{"compound": "monoclinic ZnSb2", "space_group": "P21/c", "method": "HSE06 + spin-orbit coupling", "thermopower S (undoped, T = 600 K) [μV/K]": 55, "thermopower S (undoped, T = 900 K) [μV/K]": 47}